SrY₂Ir₉ [R3̄m, rhombohedral] / r²SCAN / Sr 4d projected DOS at the Fermi level (states/eV per Sr atom) 0.31 / Y 4d projected DOS at the Fermi level (states/eV per Y atom) 0.25 / Ir 5d projected DOS at the Fermi level (states/eV per Ir atom) 1.05
Li₄RuTcO₆ [C2, monoclinic] / r²SCAN / electric field gradient V_zz at Ru 16.0 ×10²¹ V/m² / asymmetry parameter of the electric field gradient at Ru 0.11 / Ru quadrupolar coupling magnitude 178 MHz / max. NQR freq. (Ru) 53.4 MHz / electric field gradient V_zz at Tc -4.53 ×10²¹ V/m² / asymmetry parameter of the electric field gradient at Tc 0.87